{"formula": "rhombohedral Al4C3", "sg": "R-3m, rhombohedral", "case": "pressurized to 16 GPa", "xc": "GW (G0W0 from PBE)", "calculated Eg^dir [eV]": 2.855}
{"formula": "Ru3Ta2Ti", "sg": "P4/mmm, tetragonal", "xc": "WC+SOC", "density of electronic states g(E) within roughly 0.2 eV on either side of the Fermi level [states/eV per atom]": 0.906}